Simulation summary

[DD-PBE0 on HSE06 geometries] diamond cubic Si (space group Fd-3m), Zn on Si's site next to interstitial Fe, charge 0, spin 2, about Cs symmetry, nucleus: Zn with 4 Si at 2.29 to 2.48 Å and 1 Fe at 2.41 Å, part of the defect, 2.41 Å from the atom with the most spin: quadrupole coupling eQVzz/h of ⁶⁷Zn = -31.9 MHz, net spin on the atom (in its Voronoi cell) = 0.102 electrons
[PBEsol on HSE06 geometries] wurtzite ZnO (space group P63mc), Cu on Zn's site next to a vacancy of Zn, charge -1, spin 1, about Cs symmetry, nucleus: Zn with 4 O at 1.94 to 1.99 Å, 3.21 Å from the atom with the most spin, mean of 2 alike: quadrupole coupling eQVzz/h of ⁶⁷Zn = 7.57 MHz, net spin on the atom (in its Voronoi cell) = 0.015 electrons
[PBEsol on HSE06 geometries] InGaZnO₄ (space group P2/m), complex of In-site Hf and an In vacancy, Ga and Zn ordered in rows, charge -1, spin 1/2, on the In site with 6 O at a mean 2.19 Å and the In site with 6 O at a mean 2.19 Å, about C1 symmetry, nucleus: Zn with 5 O at 1.97 to 2.20 Å, 2.02 Å from the atom with the most spin: quadrupole coupling eQVzz/h of ⁶⁷Zn = -12.5 MHz, net spin on the atom (in its Voronoi cell) = 0.042 electrons